First-principles data

| compound | symmetry | system | theory | remark | energy of formation [eV] |
|---|---|---|---|---|---|
| monoclinic ordered Ge1.5Si1.5N4 | Pm, #6 | neutral V(N) (site 2 of 8), pure-element reservoirs, 28-atom supercell | PBE | doubtful | 3.77 |
| tetragonal ordered Ti2Ta0.5Nb0.5Ru3 | I4mm, #107 | neutral Ta(Ti) (site 3 of 4), pure-element reservoirs, 24-atom supercell | PET-MAD-S 1.6 (machine-learned potential) | - | 1.00 |